Calculated properties

* BaPt3As (110) [Cmcm], 10.9 Å thick film: r2SCAN surface energy 0.75 J/m²
* CoPt2O6 (10-10) [P-31m], 13.2 Å thick film: PBEsol calculated band gap 0.00 eV
* Ca2Ti2S3O3 [Fmm2]: r2SCAN calculated band gap 0.91 eV
* BaAgBiTe3 [P21/m], (010) surface, 9.0 Å film: HSE06 calculated smallest direct gap 1.682 eV
* In4P2AsSb [P3m1], neutral antisite Sb on the In sublattice (next to 1 As and 3 Sb), relative to the pure elements, supercell of 32 atoms: PBEsol formation energy 1.16 eV
* TaIrSi (001) [Pnma], 14.5 Å thick film: PET-MAD-S 1.6 (machine-learned potential) surface energy 2.91 J/m²
* CaAuAgIn (110) [F-43m], 4.9 Å thick film: PBEsol density of states within about 0.2 eV of the Fermi level 0.568 states/eV per atom
* Rb2MgFeH6 [P-3m1]: LDA shear modulus (Hill average) 14.64 GPa, Young's modulus (Hill average) 36.69 GPa, elastic constant C11 42.72 GPa, elastic constant C12 16.48 GPa, elastic constant C13 -1.76 GPa, elastic constant C33 123.8 GPa
* Zr3TaSi2 [Fmm2]: rMS-RPBEl density of states within about 0.2 eV of the Fermi level 0.422 states/eV per atom
* WMoS4 [Cmm2], 2D sheet, layer count 2: r2SCAN+D3(BJ) mean distance to the nearest neighbour 2.400 Å, height between the outermost atoms 9.410 Å, mean spacing of the layers 6.294 Å
* Engel's salt (KMgH9C2O10), neutral missing O atom (site 4 of 5), relative to the pure elements, supercell of 46 atoms: r2SCAN (remark: doubtful: it includes the strain energy of another functional's geometry) formation energy 4.66 eV
* Zr2TiPt2NiGe3 [Imm2]: HSE06 mean distance from Zr to its 10 nearest neighbours 2.858 Å